Simulation summary

hydroxylated monoclinic HfO2(001), with 7.6 bridging OH per nm², then modified (OH replaced by F: 0.9 per nm²), recoil ejection of F from the surface, F sitting 0.60 Å below the top atom, 2-fold coordinated to substrate Hf, kicked straight out along the normal, lateral cell area 1.06 nm², 0 K; HSE06 on r2SCAN geometries (remark: not checked against measurements); unrelaxed binding energy of F (cost of removal as a neutral atom, all atoms fixed) 7.06 eV